{"formula": "Ni2F5", "sg": "C2/m", "xc": "r2SCAN+U", "remark": "has imaginary modes; without LO-TO splitting", "highest-frequency Γ mode without LO–TO splitting [cm-1]": 777}
{"formula": "RbCuMnTe2", "sg": "I-4m2", "xc": "r2SCAN+rVV10", "remark": "without LO-TO splitting", "highest-frequency Γ mode without LO–TO splitting [cm-1]": 211}
{"formula": "chalcopyrite lithium indium ditelluride", "sg": "I-42d", "xc": "r2SCAN+rVV10", "remark": "without LO-TO splitting", "highest-frequency Γ mode without LO–TO splitting [cm-1]": 331}
{"formula": "Ba5Ru2O9Cl2", "sg": "P63/mmc", "xc": "DFT (r2SCAN)", "remark": "without LO-TO splitting", "highest-frequency Γ mode without LO–TO splitting [cm-1]": 765}
{"formula": "Ba2Zn2P3", "sg": "C2/m", "xc": "r2SCAN+rVV10", "remark": "without LO-TO splitting", "highest-frequency Γ mode without LO–TO splitting [cm-1]": 407}
{"formula": "MnAl2TiO6", "sg": "R3", "xc": "r2SCAN+U", "remark": "without LO-TO splitting", "highest-frequency Γ mode without LO–TO splitting [cm-1]": 719}
{"formula": "YCrTeO6", "sg": "P-31c", "xc": "r2SCAN+U", "remark": "without LO-TO splitting", "highest-frequency Γ mode without LO–TO splitting [cm-1]": 743}
{"formula": "Y3RuO7", "sg": "C2221", "xc": "DFT (r2SCAN)", "remark": "without LO-TO splitting", "highest-frequency Γ mode without LO–TO splitting [cm-1]": 778}
{"formula": "SrMnSbF", "sg": "P4/nmm", "xc": "DFT (r2SCAN)", "remark": "without LO-TO splitting", "highest-frequency Γ mode without LO–TO splitting [cm-1]": 261}
{"formula": "InTeBr", "sg": "P21/c", "xc": "r2SCAN+rVV10", "remark": "without LO-TO splitting", "highest-frequency Γ mode without LO–TO splitting [cm-1]": 213}
{"formula": "BiRh3O6", "sg": "Cmmm", "xc": "DFT (r2SCAN)", "remark": "without LO-TO splitting", "highest-frequency Γ mode without LO–TO splitting [cm-1]": 665}
{"formula": "Cs3Er2Br9", "sg": "R-3c", "xc": "r2SCAN+rVV10", "remark": "without LO-TO splitting", "highest-frequency Γ mode without LO–TO splitting [cm-1]": 199}